First-principles data

Within r²SCAN+rVV10, LaC2IO6 (C2/c) is found to have a STH binding energy of 0.421 eV and a position of the hole polaron level relative to the valence band edge of 1.09 eV.
ordered Cd0.2Zn0.8Te0.8Se0.2 (Imm2) was studied in r²SCAN+rVV10 (remark: no self-trapped carrier was found), where its STH binding energy equals 0.00 eV.
Within r2SCAN, AgMg2GaS4 (Pmn21) is found to have a STH binding energy of 0.15 eV and a position of the hole polaron level relative to the valence band edge of 0.48 eV.
Within r2SCAN, YSb3O9 (P21/m) is found to have a STH binding energy of 0.936 eV and a position of the hole polaron level relative to the valence band edge of 1.98 eV.
Cu2MgGeTe4 (I-42m) was studied in r2SCAN (remark: no self-trapped carrier was found), where its STH binding energy equals 0.00 eV.
Within r²SCAN+rVV10, AgCd2AlTe4 (I-42m) (remark: no self-trapped carrier was found) is found to have a STH binding energy of 0.00 eV.
Within r²SCAN+rVV10, Sr8P5F (P1) (remark: no self-trapped carrier was found) is found to have a STH binding energy of 0.00 eV.
BaZnOS (Cmcm) was studied in r2SCAN (remark: no self-trapped carrier was found), where its STH binding energy equals 0.00 eV.
Within r2SCAN, ordered ZnSe0.75S0.25 (P-43m) (remark: no self-trapped carrier was found) is found to have a STH binding energy of 0.00 eV.
CsHf2Sb3O12 (R-3c) was studied in r2SCAN, where its STH binding energy equals 1.29 eV and its position of the hole polaron level relative to the valence band edge equals 3.07 eV.
K3TaTe4 (Pnma) was studied in r²SCAN+rVV10 (remark: no self-trapped carrier was found), where its STH binding energy equals 0.00 eV.
Within r²SCAN+rVV10, Ba5In4Te4S7 (Imm2) (remark: no self-trapped carrier was found) is found to have a STH binding energy of 0.00 eV.
Within r2SCAN, orthorhombic InVO4 is found to have a STH binding energy of 0.33 eV and a position of the hole polaron level relative to the valence band edge of 1.23 eV.
Within r2SCAN, Mg4O(AsO4)2 (P21/c) is found to have a STH binding energy of 0.81 eV and a position of the hole polaron level relative to the valence band edge of 2.38 eV.
Within r²SCAN+rVV10, LiAlTe2 (I-42d) (remark: no self-trapped carrier was found) is found to have a STH binding energy of 0.00 eV.
Within r²SCAN+rVV10, CoScTe (F-43m) (remark: no self-trapped carrier was found) is found to have a STH binding energy of 0.00 eV.